Compound, Space group, Theory, Result
orthorhombic CoLaO3, "Pnma, No. 62", r2SCAN+U, ⟨V_Bader⟩(La) 17.1 Å³; ⟨V_Bader⟩(Co) 7.2 Å³
orthorhombic AlGa5Mg6, "Immm, No. 71", r2SCAN meta-GGA, ⟨V_Bader⟩(Mg) 6.7 Å³; ⟨V_Bader⟩(Ga) 30.8 Å³; ⟨V_Bader⟩(Al) 27.2 Å³
orthorhombic Zn2Ag3Mg, "Cmmm, No. 65", r2SCAN meta-GGA, ⟨V_Bader⟩(Mg) 5.9 Å³; ⟨V_Bader⟩(Ag) 21.1 Å³; ⟨V_Bader⟩(Zn) 14.1 Å³
Pd6Ag2BAs, R-3, r2SCAN meta-GGA, ⟨V_Bader⟩(Pd) 16.8 Å³; ⟨V_Bader⟩(Ag) 17.3 Å³; ⟨V_Bader⟩(B) 6.0 Å³; ⟨V_Bader⟩(As) 15.1 Å³
orthorhombic PtRhCa, "Imma, No. 74", r2SCAN meta-GGA, ⟨V_Bader⟩(Ca) 12.7 Å³; ⟨V_Bader⟩(Rh) 19.6 Å³; ⟨V_Bader⟩(Pt) 21.9 Å³
C14H8N2O8, Aea2, r2SCAN+rVV10, ⟨V_Bader⟩(C) 8.4 Å³; ⟨V_Bader⟩(H) 3.5 Å³; ⟨V_Bader⟩(O) 16.8 Å³; ⟨V_Bader⟩(N) 14.5 Å³
tetragonal CuMnLa2As2O2, "P-4m2, No. 115", r2SCAN meta-GGA, ⟨V_Bader⟩(La) 19.8 Å³; ⟨V_Bader⟩(Mn) 13.2 Å³; ⟨V_Bader⟩(Cu) 14.6 Å³; ⟨V_Bader⟩(As) 27.5 Å³; ⟨V_Bader⟩(O) 13.4 Å³
monoclinic MgNa4Si2Se6, "C2, No. 5", r2SCAN meta-GGA, ⟨V_Bader⟩(Na) 9.8 Å³; ⟨V_Bader⟩(Mg) 6.5 Å³; ⟨V_Bader⟩(Si) 10.7 Å³; ⟨V_Bader⟩(Se) 39.9 Å³
hexagonal GaPdHf, "P63/mmc, No. 194", r2SCAN meta-GGA, ⟨V_Bader⟩(Hf) 14.3 Å³; ⟨V_Bader⟩(Pd) 20.2 Å³; ⟨V_Bader⟩(Ga) 15.8 Å³
rhombohedral SnMnS2, "R-3m, No. 166", r2SCAN meta-GGA, ⟨V_Bader⟩(Mn) 9.5 Å³; ⟨V_Bader⟩(Sn) 28.9 Å³; ⟨V_Bader⟩(S) 23.4 Å³
monoclinic Ga3Pd2Sr4, "C2/m, No. 12", r2SCAN meta-GGA, ⟨V_Bader⟩(Sr) 25.6 Å³; ⟨V_Bader⟩(Pd) 27.8 Å³; ⟨V_Bader⟩(Ga) 29.9 Å³
tetragonal Ni7MnAs2, "I4/mmm, No. 139", r2SCAN meta-GGA, ⟨V_Bader⟩(Mn) 10.4 Å³; ⟨V_Bader⟩(Ni) 11.9 Å³; ⟨V_Bader⟩(As) 15.3 Å³
orthorhombic In3AgPd2Y2La, "Amm2, No. 38", r2SCAN meta-GGA, ⟨V_Bader⟩(La) 22.1 Å³; ⟨V_Bader⟩(Y) 16.6 Å³; ⟨V_Bader⟩(Pd) 26.7 Å³; ⟨V_Bader⟩(Ag) 22.8 Å³; ⟨V_Bader⟩(In) 25.4 Å³
orthorhombic BeY2O4, "Pnma, No. 62", r2SCAN meta-GGA, ⟨V_Bader⟩(Y) 12.5 Å³; ⟨V_Bader⟩(Be) 1.6 Å³; ⟨V_Bader⟩(O) 16.1 Å³
triclinic C10H10N2S6, "P-1, No. 2", r2SCAN+rVV10, ⟨V_Bader⟩(C) 9.1 Å³; ⟨V_Bader⟩(H) 6.5 Å³; ⟨V_Bader⟩(N) 10.5 Å³; ⟨V_Bader⟩(S) 26.7 Å³
orthorhombic RuV2, "Cmcm, No. 63", r2SCAN meta-GGA, ⟨V_Bader⟩(V) 10.7 Å³; ⟨V_Bader⟩(Ru) 18.1 Å³
monoclinic Pt5Rh5Co2, "C2/m, No. 12", r2SCAN meta-GGA, ⟨V_Bader⟩(Co) 9.9 Å³; ⟨V_Bader⟩(Rh) 13.8 Å³; ⟨V_Bader⟩(Pt) 16.1 Å³
rhombohedral Ti3PtS8, "R-3m, No. 166", r2SCAN+rVV10, ⟨V_Bader⟩(Pt) 15.5 Å³; ⟨V_Bader⟩(Ti) 8.6 Å³; ⟨V_Bader⟩(S) 24.5 Å³
ScMnCoGe2, I-4m2, r2SCAN meta-GGA, ⟨V_Bader⟩(Sc) 11.7 Å³; ⟨V_Bader⟩(Mn) 12.3 Å³; ⟨V_Bader⟩(Co) 14.0 Å³; ⟨V_Bader⟩(Ge) 19.6 Å³
monoclinic MoTi2C2, "C2/m, No. 12", r2SCAN meta-GGA, ⟨V_Bader⟩(Ti) 9.0 Å³; ⟨V_Bader⟩(Mo) 17.7 Å³; ⟨V_Bader⟩(C) 11.7 Å³
Mg6Cu2Al, Immm, r2SCAN meta-GGA, ⟨V_Bader⟩(Mg) 8.4 Å³; ⟨V_Bader⟩(Cu) 37.5 Å³; ⟨V_Bader⟩(Al) 45.6 Å³
orthorhombic Fe4Nd2Ba2O11, "Cmmm, No. 65", r2SCAN+U, ⟨V_Bader⟩(Ba) 21.4 Å³; ⟨V_Bader⟩(Nd) 15.8 Å³; ⟨V_Bader⟩(Fe) 8.0 Å³; ⟨V_Bader⟩(O) 12.4 Å³
orthorhombic CaCs2I3Br, "Immm, No. 71", r2SCAN+rVV10, ⟨V_Bader⟩(Cs) 42.1 Å³; ⟨V_Bader⟩(Ca) 13.7 Å³; ⟨V_Bader⟩(I) 57.7 Å³; ⟨V_Bader⟩(Br) 41.4 Å³
Ti3MoPt, Cmcm, r2SCAN meta-GGA, ⟨V_Bader⟩(Ti) 11.3 Å³; ⟨V_Bader⟩(Mo) 19.9 Å³; ⟨V_Bader⟩(Pt) 24.0 Å³